{"compound": "monoclinic HfO2", "space_group": "P21/c", "system": "Sr on Hf's site next to Ta on Hf's site, charge 0, spin 1/2, about C1 symmetry", "method": "r²SCAN on HSE06 geometries", "total net spin on hafnium atoms [electrons]": -0.03, "total net spin on oxygen atoms [electrons]": 1.01, "total net spin on strontium atoms [electrons]": 0.02, "total net spin on tantalum atoms [electrons]": 0.00}